Calculated properties

According to PBEsol, C1 Hf1 N2 Ti2 (space group P3m1) has a near-Fermi-level density of states (DOS, window half-width ≈ 0.4 eV) of 0.339 states/eV per atom.

At the PBE level, Al3 Au1 La1 (space group I4mm) shows a near-Fermi-level density of states (DOS, window half-width ≈ 0.4 eV) of 0.291 states/eV per atom.

At the PBEsol level, the P<sub>B</sub> defect in hexagonal RhB (1-in-16 replacement) shows a near-Fermi-level density of states (DOS, window half-width ≈ 0.4 eV) of 0.204 states/eV per atom.

According to PBE, As substituting for P in InP3 (space group R-3m) (8.33% As) (remark: doubtful) has a near-Fermi-level density of states (DOS, window half-width ≈ 0.4 eV) of 0.147 states/eV per atom.